First-principles data

Task: estimate the AMSET without the carriers' screening of phonons (r2SCAN's bands fitted to HSE06's, with spin-orbit coupling) result for Cu2ZnSiTe2Se2 (#5) (temperature: 600, bands: hse06, carriers: electrons, doping: 19).
Answer: thermoelectric power from AMSET for 10¹⁹ electrons/cm³ at 600 K -275 uV/K, AMSET-calculated best-axis power factor (PF) at 600 K, maximized over electron concentration 22.1 μW/(cm K²) and n-type power factor anisotropy at 600 K (AMSET, best-axis peak over worst-axis value at the same doping) 2.2

Q: What does AMSET without the carriers' screening of phonons (r2SCAN's bands fitted to HSE06's, with spin-orbit coupling) give for AgZnGaSe3 (C2221) (temperature: 600, bands: hse06, carriers: electrons, doping: 19)?
A: The thermoelectric power from AMSET for 10¹⁹ electrons/cm³ at 600 K is -148 uV/K.

Task: estimate the AMSET without the carriers' screening of phonons (r2SCAN's bands fitted to HSE06's, with spin-orbit coupling) result for Cu2HgSiTe2S2 (#5).
Answer: thermoelectric power from AMSET for 10¹⁹ electrons/cm³ at 600 K -197 uV/K, 1/τ_POP (electrons, pure crystal, 600 K) 56.8 per ps and fraction of electron scattering due to polar phonons in the pure crystal at 600 K 93 %

Task: estimate the AMSET without the carriers' screening of phonons (r2SCAN's bands fitted to HSE06's, with spin-orbit coupling) result for ordered CdTe0.8S0.2 (#82) (temperature: 600, bands: hse06, carriers: electrons, doping: 19).
Answer: thermoelectric power from AMSET for 10¹⁹ electrons/cm³ at 600 K -135 uV/K, n-type PF_max at 600 K calculated with AMSET 4.1 μW/(cm K²), AMSET-calculated best-axis power factor (PF) at 600 K, maximized over electron concentration 4.2 μW/(cm K²), n-type power factor anisotropy at 600 K (AMSET, best-axis peak over worst-axis value at the same doping) 1.0 and zT_max (n-type, 600 K, assumed κ_lat) 0.21